Simulation summary

r2SCAN+U+rVV10 predicts that Tl₄VBr₇ in C2/m has an E(VB) − E(VB−1) in the spin channel of the valence-band maximum of 0.21 eV.

HSE06 hybrid DFT gives KFe(SO5)(SO4) in P21/m a calculated smallest direct gap of 2.77 eV.

r2SCAN meta-GGA predicts that tetragonal NaGdW₂O₈ in I4̄ has a volume of 12.9 A^3/atom.

r2SCAN meta-GGA gives Y₄IrAl in F4̄3m a bulk elastic modulus of 70 GPa.

r2SCAN meta-GGA predicts that RuOF3 in P212121 has a number of electrons in occupied 4d states per Ru atom of 5.4, a VBM-referenced center of mass of the occupied Ru 4d partial DOS of -4.70 eV, a number of electrons in occupied 2p states per O atom of 4.6, a VBM-referenced center of mass of the occupied O 2p partial DOS of -4.39 eV, a number of electrons in occupied 2p states per F atom of 5.5 and a VBM-referenced center of mass of the occupied F 2p partial DOS of -4.04 eV.

HSE06 hybrid DFT gives Eu₂CuAuBi₂ in P3m1 a calculated E_gap of 0.00 eV.

r2SCAN meta-GGA predicts that Zr2O(AsO4)2 in C2/m has a VB1–VB2 splitting of 0.01 eV.

r2SCAN+rVV10 predicts that Ag₂ReCl₆ in R3̄ has a 15 component of the elastic stiffness tensor in Voigt notation of 1.6 GPa.

r2SCAN+U shifted to the HSE06 gap gives La2NiMnO6 in P21/c a static refractive index n(0) of 2.38, an electronic dielectric constant of 5.64, a refractive index n (λ = 589 nm) of 2.52, a Δn(λ → ∞) of 0.030, a 589 nm birefringence of 0.035 and a reciprocal dispersive power of 11.

r2SCAN+U+rVV10 predicts that Rb₃CuBr₅ in I422 has a spin splitting between the valence band edges of 0.04 eV and an energy of the other spin channel's band edge above the conduction band minimum of 3.91 eV.

r2SCAN meta-GGA gives MgPt₅Zn₂ in I4/mmm a density of states at the Fermi energy of 0.45 per eV per atom.

r2SCAN meta-GGA gives TiNbGe in P4/nmm a magnetization M of 0.00 Bohr magnetons per atom.